DFT results

Within r2SCAN+rVV10, carbon in an interstitial position in Hg3BeSe4 (I-42m, tetragonal) is found to have a binding energy of an extra carbon atom to the host lattice of -4.34 eV, an effective volume of one added carbon atom of 6.5 Å^3 and a C-induced change in net cell magnetic moment (one atom added) of 0.00 μB.
CeCu4Al2 (I4/mmm, tetragonal) was studied in r²SCAN, where its volumetric mass density equals 7.00 g/cc, its ΔE vs. competing phases equals 24 meV/atom, its cohesive energy equals 4.14 eV atom⁻¹ and its D(E_F) equals 0.57 per eV per atom.
the Ta2Cu(103) surface (I4/mmm, tetragonal) was studied in r²SCAN, where its workfunction equals 4.29 eV.
K3GdBr3Cl3 (P2_1, monoclinic) was studied in r2SCAN+U ΔSCF, scaled to measurement, where its predicted lowest Ce³⁺ 4f → 5d excitation energy equals 3.56 eV.
Within r2SCAN+rVV10, LiCd2InTe4 (I-42m, tetragonal) is found to have a net magnetization of 0.00 Bohr magnetons per atom.
MgCd2MnTe4 (Pmm2, orthorhombic) was studied in r²SCAN, where its bulk modulus B equals 39 GPa.
The (110) surface of Tl2PbBi (P4mm) was studied in GGA-PBEsol, where its γ_surf equals 0.35 J/m².
the Hf3CSb(130) surface (Cmcm, orthorhombic) was studied in r²SCAN, where its γ_surf equals 1.42 J/m².
Within r2SCAN+rVV10, the gamma-pearl ash(100) surface is found to have an ionization potential (IP) of 4.42 eV.
Within r2SCAN+rVV10, GeAs2Se4 (R-3m, rhombohedral) is found to have a volumetric mass density of 5.63 g/cc and a cohesive energy of 3.12 eV atom⁻¹.
Ba6Al2O8(O2) (I4/m) (temperature: 300) was studied in PET-MAD, anharmonic (SCPH), static frequency at 300 K, on a structure that the potential relaxed and DFT didn't, where its static frequency of the lowest-lying zone-centre optic mode at 300 K by SCPH with a machine-learning interatomic potential equals 27 cm⁻¹.
Fe2Ni3 (I4/mmm, tetragonal) was studied in r²SCAN, where its average volume per atom equals 11.0 A^3/atom.
the vacancy-ordered double perovskite caesium zirconium chloride(111) surface was studied in the study of adsorption in HSE06+D4 (starting from r2SCAN+rVV10's structures), where its HSE06-D4 adsorption energy of CO equals -0.16 eV.
Within HSE, K2NaAlP2 (Ibam) is found to have a computed E_g (direct) of 2.76 eV.
Within the study of doping limits (r2SCAN, against HSE06's band edges), Ga5As3Te3 (Pmm2, orthorhombic) is found to have an n-type dopability limit below the conduction-band minimum (CBM) of 0.06 eV, a p-type pinning energy relative to the VBM of -0.75 eV and a lower of the n-type and p-type doping limits of -0.75 eV.
Ba3Mn2S6 (I4/mmm, tetragonal) was studied in r²SCAN (remark: the magnetic order is undecided), where its largest site-resolved magnetic moment equals 3.70 μB, its magnetization equals 0.34 T, its abs(P(E_F)) equals 71 % and its min(E_non-FM) − E_FM equals 0.0 meV per magnetic atom.